Computed values

r2SCAN+rVV10 gives the etch step (*Si)2(*SiF)Si• + C2F6(g) → (*Si)2(*SiF)SiF + CF3(CF2)(g) (the dangling bond taking F from C2F6) on Si(100)-(2×1), with one F on each dimer atom (1.18 nm² cell) (remark: not checked against measurements) an adsorption energy before reaction (negative if bound) of -0.34 eV, a reaction energy (from the separated reactants to the separated products) of -0.38 eV, a reaction energy (from the separated reactants to the adsorbed products, before desorption) of -0.70 eV and a desorption energy of the gaseous product of 0.32 eV. HSE06-D3(BJ)//r2SCAN+rVV10 with a CCSD(T) cluster correction gives the etch step (*O)2(*S)SiF + HF(g) → (*O)2SiF2 + *SH (HF breaking the Si-S back bond; S in place of one of the site's O neighbours) on α-cristobalite SiO2 cut along the (101) plane and hydroxylated to 4.9 Q³ Si–OH groups per nm² (1.63 nm² supercell) (remark: not checked against measurements) an adsorption energy before reaction (negative if bound) of -0.69 eV and a reaction energy (from the separated reactants to the product) of -0.12 eV.